Compound, Case, Method, Remark, Result
gaseous ScCl2, -, PBE0-D3(BJ), -, Sc-Cl distance (centre to ligand) 2.284 Å; intrinsic atomic orbital charge on the central Sc 0.98 e; Bader charge on the central Sc 1.46 e
gas-phase reaction ScCl3 + N2H4 → Sc(NH2NH)Cl2 + HCl, -, ωB97X-D3(BJ), -, Sc-Cl distance (reacting bond in the first reactant) 2.27 Å; Sc-Cl Mayer bond order (reacting bond in the first reactant) 1.09; Hirshfeld charge on the Sc in the first reactant 0.70 e; H-N distance (reacting bond in the second reactant) 1.02 Å; H-N Mayer bond order (reacting bond in the second reactant) 0.99
gaseous ScCl2Br⁻, "doublet, anion of: bromodichloroscandium", ωB97X-D3(BJ), -, Sc-Cl distance (center to ligand) 2.391 Å; Sc-Br distance 2.550 Å; Br-Sc-Cl angle 120 degrees; Cl-Sc-Cl angle 120 degrees
gaseous ScCl2(OH), -, PBE0-D3(BJ), -, Sc-Cl distance (centre to ligand) 2.296 Å; Sc-O distance (centre to ligand) 1.825 Å; intrinsic atomic orbital charge on the central Sc 1.38 e; Bader charge on the central Sc 2.06 e
bimolecular gas-phase exchange ScBr3 + Al(CH3)2Cl → ScBr2Cl + Al(CH3)2Br, -, ωB97X-D3(BJ), -, Sc-Cl distance (new bond in the first product) 2.26 Å; Sc-Cl Mayer bond order (new bond in the first product) 1.11; Hirshfeld charge on the Sc in the first product 0.63 e; Al-Br distance (new bond in the second product) 2.27 Å; Al-Br Mayer bond order (new bond in the second product) 1.12; Hirshfeld charge on the Al in the second product 0.55 e
gaseous ScCl2(OEt)⁻, "doublet, anion of: dichloro(ethoxo)scandium", ωB97X-D3(BJ), -, Sc-Cl distance (center to ligand) 2.420 Å; Sc-O distance 1.917 Å; Cl-Sc-Cl angle 122 degrees; smallest Cl-Sc-O angle 119 degrees; largest Cl-Sc-O angle 120 degrees
gas-phase protonolysis TS for ScCl3 + N2H4 → Sc(NH2NH)Cl2 + HCl, singlet path, ωB97X-D3(BJ), -, Sc-Cl distance (breaking bond) 2.68 Å; Sc-Cl Mayer bond order (breaking bond) 0.36; H-N distance (breaking bond) 2.02 Å; H-N Mayer bond order (breaking bond) 0.04; Sc-N distance (forming bond) 2.01 Å; Sc-N Mayer bond order (forming bond) 1.21
gaseous ScCl2(NHMe)⁺, "doublet, cation of: dichloro(methylamido)scandium", ωB97X-D3(BJ), -, Sc-Cl distance (center to ligand) 2.217 Å; Sc-N distance 2.202 Å; Cl-Sc-Cl angle 124 degrees; smallest Cl-Sc-N angle 106 degrees; largest Cl-Sc-N angle 107 degrees
intermediate complex in the ligand exchange ScCl3 + BH3 → ScHCl2 + BH2Cl in the gas phase, "singlet, with both the old and the new bonds", ωB97X-D3(BJ), -, Sc-Cl distance (bond that the reaction breaks) 2.43 Å; Sc-Cl Mayer bond order (bond that the reaction breaks) 0.60; B-H distance (bond that the reaction breaks) 1.24 Å; B-H Mayer bond order (bond that the reaction breaks) 0.78; Sc-H distance (bond that the reaction forms) 2.15 Å; Sc-H Mayer bond order (bond that the reaction forms) 0.20
the gas-phase ligand exchange ScCl3 + Al(C2H5)3 → Sc(C2H5)Cl2 + Al(C2H5)2Cl, -, ωB97X-D3(BJ), -, Sc-Cl distance (reacting bond in the first reactant) 2.27 Å; Sc-Cl Mayer bond order (reacting bond in the first reactant) 1.09; Hirshfeld charge on the Sc in the first reactant 0.70 e; Al-C distance (reacting bond in the second reactant) 1.96 Å; Al-C Mayer bond order (reacting bond in the second reactant) 1.03; Hirshfeld charge on the Al in the second reactant 0.57 e
gaseous ScCl2I, name: dichloroiodoscandium, ωB97X-D3(BJ), -, Sc-Cl distance (center to ligand) 2.263 Å; Sc-I distance 2.611 Å; Cl-Sc-Cl angle 120 degrees; Cl-Sc-I angle 120 degrees
gaseous ScCl, -, PBE0-D3(BJ), a ground state's spin is unsure, Sc-Cl distance (centre to ligand) 2.251 Å; intrinsic atomic orbital charge on the central Sc 0.44 e; Bader charge on the central Sc 0.71 e
bimolecular gas-phase exchange ScBr3 + AlCl3 → ScBr2Cl + AlBrCl2, -, ωB97X-D3(BJ), -, Sc-Cl distance (new bond in the first product) 2.26 Å; Sc-Cl Mayer bond order (new bond in the first product) 1.11; Hirshfeld charge on the Sc in the first product 0.63 e; Al-Br distance (new bond in the second product) 2.22 Å; Al-Br Mayer bond order (new bond in the second product) 1.27; Hirshfeld charge on the Al in the second product 0.51 e
ScCl3···SiH4 precursor complex on the gas-phase silylation pathway to Sc(SiH3)Cl2 + HCl, singlet, ωB97X-D3(BJ), -, Sc-Cl distance (bond that the reaction breaks) 2.27 Å; Sc-Cl Mayer bond order (bond that the reaction breaks) 1.09; H-Si distance (bond that the reaction breaks) 1.52 Å; H-Si Mayer bond order (bond that the reaction breaks) 0.72; Sc-Si distance (bond that the reaction forms) 3.12 Å; Sc-Si Mayer bond order (bond that the reaction forms) 0.20
entrance-channel complex of the gas-phase ScCl3 + CH3OH → Sc(CH3O)Cl2 + HCl protolysis, singlet, ωB97X-D3(BJ), -, Sc-Cl distance (bond that the reaction breaks) 2.30 Å; Sc-Cl Mayer bond order (bond that the reaction breaks) 1.02; H-O distance (bond that the reaction breaks) 0.97 Å; H-O Mayer bond order (bond that the reaction breaks) 0.94; Sc-O distance (bond that the reaction forms) 2.14 Å; Sc-O Mayer bond order (bond that the reaction forms) 0.34